Calculated properties

Task: estimate the DFT-LDA result for Sn2P2Te5 [P-3m1].
Answer: elastic stiffness coefficient c44 49.06 GPa and Poisson's ratio ν_H in the Hill approximation 0.236

Task: estimate the PET-OMat-S (machine-learned potential) result for La₂RhTe [R-3m].
Answer: elastic stiffness coefficient c44 25.97 GPa, Poisson's ratio ν_H in the Hill approximation 0.318, longitudinal sound velocity v_l (polycrystalline) 3.508 km s⁻¹, isotropic aggregate V_S 1.812 km s⁻¹ and Debye temperature from elastic wave velocities 193.4 K

Q: What does PET-OMat-S (machine-learned potential) give for Ag₂InSnSb₂ [R3m]?
A: The elastic stiffness coefficient c44 is 4.47 GPa, the Poisson's ratio ν_H in the Hill approximation is 0.458, the longitudinal sound velocity v_l (polycrystalline) is 2.810 km s⁻¹, the isotropic aggregate V_S is 0.782 km s⁻¹ and the Debye temperature from elastic wave velocities is 89.12 K.

Task: estimate the EAM (force field) result for Cu₂NiCo [P4/mmm].
Answer: elastic stiffness coefficient c44 101.2 GPa, Poisson's ratio ν_H in the Hill approximation 0.299, longitudinal sound velocity v_l (polycrystalline) 5.160 km s⁻¹, isotropic aggregate V_S 2.763 km s⁻¹ and Debye temperature from elastic wave velocities 408.5 K

Q: What does rVV10 give for MnNiPdS6 [P312] (remark: not the ground state; doubtful: it relaxed to a cell whose proportions differ from the given one's by over 8%)?
A: The elastic stiffness coefficient c44 is 15.67 GPa, the maximum atom-resolved spin moment is 2.664 μ_B and the Poisson's ratio ν_H in the Hill approximation is 0.283.

Q: What does PET-OMat-S (machine-learned potential) give for ordered Zr₀.₅Ti₀.₅As [P-6m2]?
A: The elastic stiffness coefficient c44 is 106.7 GPa, the Poisson's ratio ν_H in the Hill approximation is 0.265, the longitudinal sound velocity v_l (polycrystalline) is 5.701 km s⁻¹, the isotropic aggregate V_S is 3.222 km s⁻¹ and the Debye temperature from elastic wave velocities is 399.7 K.

Task: estimate the MACE-MPA-0 (machine-learned potential) result for Mn₂FeZn [P4/mmm].
Answer: elastic stiffness coefficient c44 110.7 GPa, Poisson's ratio ν_H in the Hill approximation 0.315, longitudinal sound velocity v_l (polycrystalline) 4.990 km s⁻¹, isotropic aggregate V_S 2.594 km s⁻¹ and Debye temperature from elastic wave velocities 371.0 K

Q: What does PET-OMat-S (machine-learned potential) give for ScCuOSe [P4/nmm]?
A: The elastic stiffness coefficient c44 is 13.61 GPa, the Poisson's ratio ν_H in the Hill approximation is 0.343, the longitudinal sound velocity v_l (polycrystalline) is 4.764 km s⁻¹, the isotropic aggregate V_S is 2.328 km s⁻¹ and the Debye temperature from elastic wave velocities is 315.3 K.

Task: estimate the PET-OMat-S (machine-learned potential) result for Nb3IrRu2 [P4/mmm].
Answer: elastic stiffness coefficient c44 62.13 GPa, Poisson's ratio ν_H in the Hill approximation 0.375, longitudinal sound velocity v_l (polycrystalline) 5.195 km s⁻¹, isotropic aggregate V_S 2.323 km s⁻¹ and Debye temperature from elastic wave velocities 308.4 K

Q: What does MACE-MPA-0 (machine-learned potential) give for LaYO₂ [R-3m]?
A: The elastic stiffness coefficient c44 is 40.02 GPa, the Poisson's ratio ν_H in the Hill approximation is 0.307, the longitudinal sound velocity v_l (polycrystalline) is 5.647 km s⁻¹, the isotropic aggregate V_S is 2.980 km s⁻¹ and the Debye temperature from elastic wave velocities is 358.3 K.

Task: estimate the PET-MAD-S 1.6 (machine-learned potential) result for Zr₂BTe [P6₃/mmc].
Answer: elastic stiffness coefficient c44 101.3 GPa, Poisson's ratio ν_H in the Hill approximation 0.202, longitudinal sound velocity v_l (polycrystalline) 5.733 km s⁻¹, isotropic aggregate V_S 3.504 km s⁻¹ and Debye temperature from elastic wave velocities 429.5 K

Task: estimate the PET-OMAD-S (machine-learned potential) result for Ta₂GaGe [R3m].
Answer: elastic stiffness coefficient c44 45.59 GPa, Poisson's ratio ν_H in the Hill approximation 0.373, longitudinal sound velocity v_l (polycrystalline) 4.292 km s⁻¹, isotropic aggregate V_S 1.928 km s⁻¹ and Debye temperature from elastic wave velocities 254.4 K

Task: estimate the MACE-MPA-0 (machine-learned potential) result for Zr₂SiP₃ [P-4m2].
Answer: elastic stiffness coefficient c44 68.76 GPa, Poisson's ratio ν_H in the Hill approximation 0.246, longitudinal sound velocity v_l (polycrystalline) 7.250 km s⁻¹, isotropic aggregate V_S 4.207 km s⁻¹ and Debye temperature from elastic wave velocities 545.6 K

Task: estimate the PET-MAD-S 1.6 (machine-learned potential) result for K2NaLiS2 [P-4m2].
Answer: elastic stiffness coefficient c44 13.13 GPa, Poisson's ratio ν_H in the Hill approximation 0.279, longitudinal sound velocity v_l (polycrystalline) 4.855 km s⁻¹, isotropic aggregate V_S 2.689 km s⁻¹ and Debye temperature from elastic wave velocities 310.1 K

Task: estimate the MACE-MPA-0 (machine-learned potential) result for Li₂InGaS₄ [I-4].
Answer: elastic stiffness coefficient c44 32.68 GPa, Poisson's ratio ν_H in the Hill approximation 0.275, longitudinal sound velocity v_l (polycrystalline) 4.774 km s⁻¹, isotropic aggregate V_S 2.659 km s⁻¹ and Debye temperature from elastic wave velocities 314.6 K

Task: estimate the PET-MAD-S 1.6 (machine-learned potential) result for GaSbAs₂ [R-3m].
Answer: elastic stiffness coefficient c44 43.39 GPa, Poisson's ratio ν_H in the Hill approximation 0.256, longitudinal sound velocity v_l (polycrystalline) 4.286 km s⁻¹, isotropic aggregate V_S 2.456 km s⁻¹ and Debye temperature from elastic wave velocities 292.1 K